Simulation summary

According to DFT (r2SCAN), RhGe2 (Fm-3m) has a shear modulus of 16 GPa and a modulus of elasticity of 45 GPa.
According to DFT (r2SCAN), Ba3ScN3 (Cmce) has a net magnetic moment μ of 0.00 Bohr magnetons per atom.
According to r2SCAN+rVV10, SnBi8Se (R-3m) has a bulk modulus B of 54 GPa.
At the DFT (r2SCAN) level, MnPtAs (F-43m) shows a maximum on-site magnetic moment of 4.02 Bohr magnetons, a net magnetization of 0.89 T, a magnitude of the spin polarization at the Fermi level of 51 % and an energy change from FM to the most stable non-FM ordering of 108 meV per magnetic atom.
At the strained cells' levels (r2SCAN, without spin-orbit coupling) level, Sr2GeI2 (P2_1/m) (temperature: 600, bands: hse06, carriers: holes, doping: 19) shows a hole deformation potential of 1.7 eV.
At the hybrid DFT (HSE06) level, chalcopyrite CuAlS2 (I-42d) shows a calculated electronic band gap of 3.16 eV. Experiment gives it a band gap of 3.49 eV (chalcopyrite).
According to HSE06, on the structure from r2SCAN+rVV10, IrSiS (P2_1/c) has a high-frequency dielectric constant (HSE06) of 11.90.
At the strained cells' stresses (r2SCAN+rVV10) level, Mo3Sb5Te2 (I4/mmm) (temperature: 600, bands: hse06, carriers: holes, doping: 19) shows a longitudinal modulus M passed to AMSET of 236 GPa.
According to DFT-PBEsol, fluorite-type CuAl2 has an electron-phonon resistivity at 300 K of 3.9 micro-ohm cm. When CuAl2 (I4/mcm) is measured, the resistivity is 6 μΩ cm.
According to r2SCAN+rVV10, NaNbS2 (P63/mmc) has a shear modulus of 56 GPa and a modulus of elasticity of 139 GPa.
At the DFT (r2SCAN) level, Pd3SnO8 (P21/m) shows a net magnetic moment μ of 0.00 Bohr magnetons per atom.
According to DFT (r2SCAN), LaAg8In4 (I4/mcm) has a formation enthalpy of -0.16 eV per atom.
At the DFT (r2SCAN) level, Li3Nd2BiTe2O12 (I4_1/acd) shows a formation enthalpy of -2.19 eV per atom.
According to r2SCAN+rVV10, ZnAlAsSe (R3m) (temperature: 300) has a phonon thermal conductivity along the c axis at 300 K from r2SCAN Boltzmann transport calculations of 16.57 W m-1 K-1.
According to hybrid DFT (HSE06), La3Au3Bi2Sb2 (I213) has a net magnetic moment μ of 0.00 Bohr magnetons per atom.
According to DFT-PBEsol, Nb3Tc4Ga2 (I4/mmm) has a density of 9.87 g/cm^3, an energy above the lowest-energy combination of other phases of 8 meV/atom and a DOS(EF) of 0.49 per eV per atom.
According to DFT (r2SCAN), Sc2Ir4ZnAl (P4/mmm) has a bulk modulus B of 205 GPa.
According to strained cells' stresses (r2SCAN+rVV10), CuSbTeSe (Pnma) (temperature: 600, bands: hse06, carriers: electrons, doping: 19) has a longitudinal modulus M passed to AMSET of 73 GPa.
According to hybrid DFT (HSE06), GeSbTe3 (R-3) (carriers: both) has a minimum vertical separation between the two lowest conduction bands near the CBM (HSE06, up to 5 eV) of 0.92 eV, a HSE06 hole effective mass along the lightest direction of 0.56 m0, a HSE06 hole effective mass along the heaviest direction of 0.64 m0, an assured hole density-of-states effective mass (HSE06) of 2.17 m0, a HSE06 hole complexity factor of 7.2 and an assured Nv*K* for holes (HSE06) of 7.2.
At the DFT (r2SCAN) level, a (331)-oriented surface of LiNbIr6 (Fm-3m) shows a surface energy of 2.59 J/m².
At the r2SCAN+rVV10 level, DyNiAl2 (Cmcm) shows a density of 6.56 g/cm^3, an energy above the lowest-energy combination of other phases of -31 meV/atom and a DOS(EF) of 0.40 per eV per atom.
At the r2SCAN+rVV10 level, ZrTe (P-6m2) shows a calculated electronic band gap of 0.00 eV.
According to r2SCAN+rVV10, HfSeS (P2_1/m) has a formation enthalpy of -1.67 eV per atom.
According to DFT (r2SCAN), IrSiSe (P2_1/c) (temperature: 300, grain: 20) has a κL along the highest-κ direction at 300 K (r2SCAN, BTE) of 27.27 W m-1 K-1, an average lattice thermal conductivity κL at 300 K without isotope scattering (Boltzmann transport equation, r2SCAN) of 25.13 W m-1 K-1, a proportion of heat-carrying phonon scattering due to four-phonon interactions in an r2SCAN BTE calculation at 300 K of 1.7 %, a r2SCAN BTE mean free path Λ50 at 50% thermal conductivity accumulation at 300 K of 161.8 nm, an a-axis lattice thermal conductivity at 300 K (r2SCAN, phonon BTE) of 21.73 W m-1 K-1 and a lattice thermal cond. κ_latt ∥ b (T = 300 K, r2SCAN, Boltzmann eq.) of 27.27 W m-1 K-1.